formula & case & functional & remark & net Ir loading per cycle at T = 200 °C [atoms/nm²] \\
\hline
non-plasma ALD of iridium on (111)-oriented iridium from [Ir(η⁵-C5H4Me)(η⁴-1,5-C8H12)] with O$_2$ and then H$_2$ as co-reactants & doses: 10 Pa for 2 s then 100 Pa for 10 s then 100 Pa for 10 s, with 5 s purges, cod: 1,5-cyclooctadiene & a mean-field microkinetic model on optB88-vdW//rev-vdW-DF2 (worse than guessing on published processes) & this model missed its lab check; the model has no sink for the precursor's carbon, so any that stays limits growth; no growth of Ir, with solid C favoured; that may be false, as this functional puts deposition too far uphill; not yet steady & 0.0062 \\